Calculated properties

Compound & Method & Shortest bond from adsorbate Ta to surface Ta [Å] & Minimum adsorbate–surface Ta–Al distance [Å] & Minimum adsorbate–surface C–Al distance [Å] & Length of the longest Ta-C bond within the adsorbed species [Å] & Longest C-C bond length in the adsorbate [Å] \\
\hline
Ta(cyclo[CCHCHCHCH]) adsorbed on Al-terminated Al3Ta(110) & rev-vdW-DF2 & 2.65 & 2.70 & 2.01 & 2.48 & 1.45 \\